DFT results

PET-OMat-S (machine-learned potential) run on Sn2Nb2TeS5Se2 (space group Cm, #8) (remark: doubtful: it includes the strain energy of another functional's geometry) finished: alloy formation enthalpy from the Pm parent compounds NbSnS3Se and NbSnTe3Se = 6.602 meV per atom
r²SCAN+D3(BJ) run on Sn2Nb2Te5SSe2 (space group Cm, #8) (remark: doubtful: the cell and its end members may not have kept one structure) finished: alloy formation enthalpy from the Pm parent compounds NbSnS3Se and NbSnTe3Se = 10.61 meV per atom